Compound & Space group & Case & Theory & Remark & Harmonic ¹⁶O → ¹⁸O isotope shift for the defect O atom [1/cm] & Harmonic ¹⁶O → ¹⁸O isotope shift for an O atom 1.44 Å from the defect O atom [1/cm] \\
\hline
InGaZnO$_4$ (IGZO) & P2/m & complex formed by the O self-interstitial and Al at the Ga position, Ga and Zn ordered in rows, charge +2, C1 symmetry, local vibrational mode: the highest of 5 & r2SCAN & its lab check passed, but had no case like this & -29.6 & -13.4 \\